DFT results

| compound | symmetry | case | theory | result |
|---|---|---|---|---|
| Rb2LuSbTe4 | P2/m | - | SCAN | calculated E_g^dir 1.358 eV |
| Er3InO | Pm-3m, #221 | - | WC | highest spin moment of any atom 2.392 μ_B |
| K2CaCdP2 | P-4m2 | - | PBEsol | Hill-averaged shear modulus G_H 17.87 GPa; E_VRH 44.94 GPa; elastic constant C11 65.10 GPa; elastic constant C12 14.41 GPa; elastic constant C13 18.01 GPa |
| ZrMoN2 | P-6, #174 | - | PBEsol | elastic constant C33 583.9 GPa; elastic constant C44 156.8 GPa; ν_VRH 0.270; polycrystalline longitudinal elastic wave velocity v_l 7.910 km s⁻¹; v_t (polycrystal) 4.442 km s⁻¹; Debye temperature Θ_D from the average sound velocity 652.2 K |
| MoV4 | P-1 | - | HSE06 | calculated band-gap energy 0.00 eV |
| 2H-niobium(IV) selenide | P6_3/mmc, #194 | +3% biaxial strain in the (0001) plane | r2SCAN+D3(BJ) | D(E) averaged from about 0.2 eV below to about 0.2 eV above E_F 1.019 states/eV per atom; energy relative to the unstrained structure 23.72 meV per atom; average in-plane normal stress (+ tensile, − compressive) 5.288 GPa |
| Na2AcYS4 | P2/m, #10 | at 3 GPa | HSE06 | calculated E_g^dir 3.316 eV |
| Al7P3As2Sb2 | R3m, #160 | - | r2SCAN | mean atomic volume 23.6 Å³ per atom |
| PbZn3Te4 | P-43m, #215 | - | PBEsol | elastic constant C11 50.73 GPa; elastic constant C12 35.68 GPa; elastic constant C44 -0.40 GPa |
| Zn3Al5 | Cmmm, #65 | - | SCAN | E_form 0.00 eV atom⁻¹ |
| ordered In0.8Al0.2As0.4Sb0.6 | Imm2, #44 | - | LDA | mean atomic volume 30.0 Å³ per atom |
| ordered Zr0.25Ti0.75C | Cmmm, #65 | - | SOGGA | D(E) averaged from about 0.2 eV below to about 0.2 eV above E_F 0.155 states/eV per atom |